{"formula": "the gas-phase reaction SiMe3(OMe) → SiMe2(OMe) + Me", "xc": "a collision-limit estimate on ωB97M-V//PBE0-D3(BJ)", "remark": "not checked against measurements", "log10 of an upper bound on the high-pressure rate constant in s⁻¹ (200 °C)": -25.1, "log10 of an upper bound on the high-pressure rate constant in s⁻¹ (300 °C)": -17.4, "log10 of an upper bound on the high-pressure rate constant in s⁻¹ (400 °C)": -12.1}
{"formula": "Mo", "sg": "Im3̄m, cubic", "case": "free-standing (111) slab, 0.73 nm thick,, slab of 8 atomic layers, ordered Cl adlayer (5.8 atoms/nm²) on the top surface, 300 K, transport along [101̄]", "xc": "PBEsol on rescaled r2SCAN geometries", "remark": "not checked against measurements", "ballistic conductance per width (Fermi level shifted by -0.2 eV) [G₀/nm]": 5.82, "ballistic conductance per width (Fermi level shifted by -0.1 eV) [G₀/nm]": 6.08, "ballistic conductance per width (Fermi level shifted by +0.1 eV) [G₀/nm]": 4.94, "ballistic conductance per width (Fermi level shifted by +0.2 eV) [G₀/nm]": 3.26}
{"formula": "monoclinic HfO2", "sg": "P21/c", "case": "N on O's site, charge +2, spin 1/2, on the O site with 3 Hf at a mean 2.08 Å, about C1 symmetry, nucleus: O with 3 Hf at 2.06 to 2.15 Å, 2.6 Å from the atom with the most spin", "xc": "r2SCAN on HSE06 geometries", "remark": "in a test radical the isotropic part was over 25% off the all-electron value", "isotropic ¹⁷O hyperfine coupling a [MHz]": -8.42, "axial ¹⁷O hyperfine coupling b (A∥ = a + 2b) [MHz]": -6.17}
{"formula": "Si", "case": "substitutional Pt impurity (Pt_Si), net magnetization 0 μB (q = 0), 1 μB (q = -1)", "xc": "DD-r2SCAN", "remark": "the spin is unsure; the carrier changes its orbital on the way; from an extrapolated curve; such barriers missed their lab check, and real ones can be far lower", "classical capture barrier from the configuration-coordinate curves (electron capture at charge 0) [eV]": 0.05}
{"formula": "adsorbate-free W(110) surface", "case": "ordered monolayer of the sulfonic acid C10H5F17O3S (R-SO3H → RSO3* + ½ H2, R = 1H,1H,2H,2H-perfluorodecyl), molecular coverage 2.36 nm⁻², 1 per periodic cell", "xc": "BEEF-vdW on rev-vdW-DF2 geometries", "remark": "this kind of calculation missed its lab check; such changes were mostly too negative", "change in work function on coating [eV]": -1.64}
{"formula": "a free-standing (111) film of 4 cation layers cut from cubic P-43m ZrO2", "case": "bare, held to its symmetry", "xc": "r2SCAN+rVV10", "remark": "not checked against measurements; keeps its phase only while its symmetry is held", "mean bond length in cation layer 1 (counted from the face with the higher vacuum level) [Å]": 2.182, "mean bond length in cation layer 2 (counted from the face with the higher vacuum level) [Å]": 2.178, "mean bond length in cation layer 3 (counted from the face with the higher vacuum level) [Å]": 2.179, "mean bond length in cation layer 4 (counted from the face with the higher vacuum level) [Å]": 2.179}
{"formula": "gaseous SiF3(OSiMe3)", "case": "name: trifluoro(trimethylsiloxy)silane", "xc": "ωB97M-V without VV10//ωB97X-D3(BJ)", "remark": "not checked against measurements", "mean static electronic polarizability [Å³]": 12.7}
{"formula": "aqueous cleavage of the Si-O bond of Si(OH)2-O in the ring Si(OH)2O(SiH2O)4 (a cluster model of SiO2) by OH⁻", "case": "1 M etchant, 3 more waters treated explicitly, associative channel", "xc": "r2SCAN-D4/SMD//B3LYP-D4", "remark": "this method missed its lab check", "Gibbs energy of the reactant complex relative to the separated reactants (25 °C) [kJ/mol]": -31.3, "Gibbs energy of the first transition state relative to the separated reactants (Si-O forms and H transfer, 25 °C) [kJ/mol]": 30.5, "Gibbs energy of the intermediate relative to the separated reactants (adduct, 25 °C) [kJ/mol]": -4.2, "Gibbs energy of the second transition state relative to the separated reactants (Si-O breaks, 25 °C) [kJ/mol]": 18.6, "Gibbs energy of the product complex relative to the separated reactants (25 °C) [kJ/mol]": -39.1}
{"formula": "β-Si₃N₄(0001) terminated with 6.0 NH₂ and 6.0 NH groups per nm²", "case": "reaction N-WF5* + NH3 → N-WF4(NH2)* + HF (co-reactant's ligand exchange; following N-H* + WF6 → N-WF5* + HF; the grafted W is bonded to one N of the surface; one surface proton has also moved), cell cross-section 1.50 nm² parallel to the surface", "xc": "HSE06-D3(BJ)//r2SCAN+rVV10", "remark": "not checked against measurements", "adsorption energy before reaction (negative if bound) [eV]": -0.43, "reaction energy (from the separated reactants to the separated products) [eV]": 0.58, "reaction energy (from the separated reactants to the separated products, at the best site found) [eV]": 0.57, "reaction energy (from the separated reactants to the adsorbed products, before desorption) [eV]": 0.06, "desorption energy of the gaseous product [eV]": 0.52}
{"formula": "the gas-phase reaction Pb(NEtMe)2 → Pb(NEtMe) + NEtMe", "xc": "ωB97M(2)//PBE0-D3(BJ)", "remark": "not checked against measurements", "bond dissociation enthalpy at 298 K [kJ/mol]": 197.7}
{"formula": "clean Si(001)-2×1, with its top layer of Ge", "case": "reaction In (second layer) + Ge (top layer) → In (top layer) + Ge (second layer) (direct exchange between the top two layers; the two bonded atoms swap places directly, with no adatom or vacancy to help), 2.36 nm² cell", "xc": "RPBE//r2SCAN+rVV10", "remark": "not checked against measurements", "activation barrier [eV]": 0.66, "reverse barrier [eV]": 1.33}
{"formula": "La₂InGe₂", "sg": "P4/mbm, tetragonal", "case": "crystal structure from r2SCAN", "xc": "HSE06 + Boltzmann transport with a constant relaxation time", "remark": "the same calculation in r2SCAN missed its lab check on Hall coefficients for a constant mean free path; the mean Hall coefficient's sign depends on the scattering that is assumed; so anisotropic that a polycrystal's value can lie far from the mean", "ordinary weak-field Hall coefficient at 295 K (negative if electron-like) (field along a) [×10⁻¹⁰ m³/C]": -2.25, "ordinary weak-field Hall coefficient at 295 K (negative if electron-like) (field along c) [×10⁻¹⁰ m³/C]": 4.77, "ordinary weak-field Hall coefficient at 295 K (negative if electron-like) (averaged over directions) [×10⁻¹⁰ m³/C]": 0.094}
{"formula": "W_Se defect in a free-standing 2H-WSe₂ monolayer", "xc": "rev-vdW-DF2", "remark": "such values missed their lab check", "transition level above valence band (+2/+1) [eV]": -0.43, "transition level below conduction band (+2/+1) [eV]": 2.03, "transition level relative to the vacuum level (+2/+1) [eV]": -5.74, "transition level above valence band (+1/0) [eV]": 0.48, "transition level below conduction band (+1/0) [eV]": 1.12, "transition level relative to the vacuum level (+1/0) [eV]": -4.83}
{"formula": "amorphous In-Ga-Zn-O (In:Ga:Zn = 5:1:3)", "case": "O atom (neighbours Ga at 1.90 Å (which has 5 O), Zn at 2.16 Å (4 O), In at 2.16 Å (5 O), Zn at 2.17 Å (5 O); 2.49 Å from the defect) at an O vacancy (charge +2; the missing O was bonded to 3 In and 1 Ga; nearest metals In at 2.3 Å, In at 2.3 Å, Ga at 2.5 Å, In at 2.6 Å and In at 3.4 Å)", "xc": "LAK with a full core hole on r2SCAN geometries", "remark": "such values missed their lab check; a learned potential made the glass", "shift of the onset of the O K-edge absorption (relative to the same atom without the defect) [eV]": -0.12, "shift of the centroid of the O K-edge absorption (relative to the same atom without the defect) [eV]": -0.38}
{"formula": "a-InGaO (In:Ga = 1:2)", "case": "O atom (bonded to 2 In and 2 Ga; 2.81 Å from the defect) at an O vacancy holding one H (charge -1; as H on metal; the missing O was bonded to 1 In and 3 Ga; nearest metals In at 2.0 Å, Ga at 2.1 Å, Ga at 2.2 Å, Ga at 2.4 Å and Ga at 3.2 Å)", "xc": "LAK on r2SCAN geometries", "remark": "such values missed their lab check; a learned potential made the glass; metals trap two of the electrons, and in HSE06 such forms are almost never as stable as charge +1", "quadrupole coupling C_Q of ¹⁷O [MHz]": -2.50}
{"formula": "aqueous cleavage of the Si-Si bond of SiH2(OH)-SiH2PH2 (a cluster model of phosphorus-doped silicon) by HF2⁻", "case": "with 3 extra explicit water molecules and 1 M etchant, via an associative route other than the lowest route identified", "xc": "DLPNO-CCSD(T)/CBS//B3LYP-D4 plus ωB97M-V/SMD solvation", "remark": "this method missed its lab check", "Gibbs energy barrier at 25 °C (largest rise from the reactants or any minimum reached first) [kJ/mol]": 70.5}